DFT results

Formula & Space group & System & Theory & Remark & Result \\
\hline
rock-salt titanium(IV) carbide & - & Re replacing Ti, dopant: Re, 6.25% & PBEsol & - & density of states within about 0.4 eV of the Fermi level 0.266 states/eV per atom \\
TaFe$_{2}$Al & P4/mmm & - & r2SCAN & - & lattice constant a 2.974 Å; lattice constant c 5.786 Å \\
HfTiNi$_{4}$ & F-43m & - & LDA & - & density of states within about 0.4 eV of the Fermi level 1.111 states/eV per atom \\
Rb$_{2}$KAt$_{3}$(11-20) & P-3m1 & 5.2 Å thick film & PBEsol & - & electron affinity 2.1 eV \\
InGaAsSb(11-20) & P3m1 & 8.6 Å thick film & r2SCAN & doubtful: it includes the strain energy of another functional's geometry & surface energy 0.5 J/m2 \\
CuAuAl$_{2}$Se$_{4}$ & I-4 & - & WC & doubtful: it includes the strain energy of another functional's geometry & energy of mixing from CuAlSe2 and AuAlSe2 in the I-42d structure 2.160 meV/atom \\
Nb2Ru & I4/mmm & (001) surface, 9.6 Å film & HSE06 & - & calculated band gap 0.0 eV \\
In$_{5}$NAs$_{3}$Sb & Cm & - & optB88-vdW & - & density of states within about 0.4 eV of the Fermi level 0.103 states/eV per atom \\
Sc$_{5}$NiAg$_{4}$ & P4/mmm & - & PBEsol & - & density of states within about 0.2 eV of the Fermi level 0.839 states/eV per atom \\
V$_{11}$Ir(001) & Immm & 12.5 Å thick film & r2SCAN & - & density of states within about 0.2 eV of the Fermi level 1.154 states/eV per atom \\
NiAs-type PtSn & - & Na replacing Sn, 1-in-16 replacement & HSE06 & - & substitution energy 1.1 eV \\
Ag$_{2}$AsS$_{3}$ & Imm2 & - & PET-OMAD-S (machine-learned potential) & - & shear modulus (Hill average) 17.15 GPa; Young's modulus (Hill average) 46.77 GPa; Poisson's ratio (Hill average) 0.364; longitudinal speed of sound in a polycrystal 4.023 km/s; transverse speed of sound in a polycrystal 1.861 km/s; elastic Debye temperature 224.0 K \\